{"compound": "rhombohedral CeMgPN", "space_group": "No. 166", "method": "DFT (r2SCAN)", "computed least direct gap [eV]": 1.02}
{"compound": "trigonal Ba2HgZnO2Se2", "space_group": "No. 156", "method": "DFT (r2SCAN)", "distance to the next valence band [eV]": 0.00}
{"compound": "triclinic C12H12F6N4Si", "space_group": "No. 2", "method": "r²SCAN+rVV10", "elastic constant (C44) [GPa]": 10.9, "elastic constant (C55) [GPa]": 23.0, "elastic constant (C66) [GPa]": 14.1, "elastic constant (C14) [GPa]": -15.1, "elastic constant (C15) [GPa]": -25.4, "elastic constant (C16) [GPa]": 20.9}
{"compound": "tetragonal MgFe2Rh3", "space_group": "No. 123", "method": "DFT (r2SCAN)", "interband ε2 (0.5 eV)": 11, "interband ε2 (0.75 eV)": 17, "interband ε2 (1 eV)": 25, "interband ε2 (1.25 eV)": 29, "interband ε2 (1.5 eV)": 29, "interband ε2 (2 eV)": 33}
{"compound": "tetragonal La2Ir4GaGe3", "space_group": "No. 115", "method": "DFT (r2SCAN)", "electrons per atom (filled shells, Ga 4s)": 1.2, "band centre from the Fermi level (filled shells, Ga 4s) [eV]": -6.92, "electrons per atom (filled shells, Ga 4p)": 2.0, "band centre from the Fermi level (filled shells, Ga 4p) [eV]": -3.82, "electrons per atom (filled shells, Ge 4s)": 1.3, "band centre from the Fermi level (filled shells, Ge 4s) [eV]": -9.46}
{"compound": "Na3Ac2PuSe6", "space_group": "C2/m", "method": "r²SCAN+rVV10", "mean Bader basin volume (Na) [Å³]": 10.0, "mean Bader basin volume (Ac) [Å³]": 25.5, "mean Bader basin volume (Pu) [Å³]": 22.0, "mean Bader basin volume (Se) [Å³]": 40.5}
{"compound": "tetragonal Cu2ZnAl", "space_group": "No. 123", "method": "DFT (r2SCAN)", "permittivity at 633 nm (ε1)": 1.6, "permittivity at 633 nm (ε2)": 25}
{"compound": "tetragonal V5Mo4Ni", "space_group": "No. 123", "method": "DFT (r2SCAN)", "bulk modulus [GPa]": 225}
{"compound": "orthorhombic ordered Sc7Zr0.5Ti0.5", "space_group": "No. 38", "method": "DFT (r2SCAN)", "magnetisation [T]": 0.22, "spin polarisation at Fermi level [%]": -2}
{"compound": "Y3Au", "space_group": "Pnma", "method": "DFT (r2SCAN)", "states at Fermi level with spin-orbit coupling [per eV per atom]": 0.93}
{"compound": "Th3Pt4", "space_group": "R-3", "method": "DFT (r2SCAN)", "states at Fermi level with spin-orbit coupling [per eV per atom]": 0.59}
{"compound": "triclinic Cs2HgSb4S8", "space_group": "No. 2", "method": "r²SCAN+rVV10", "electron density of states mass [m_e]": 1.6, "effective density of conduction states at 300 K [per cm³]": 5.2e+19, "distance to the next conduction band [eV]": 0.18, "hole mass [m_e]": 2.1, "hole density of states mass [m_e]": 3.7, "effective density of valence states at 300 K [per cm³]": 1.8e+20}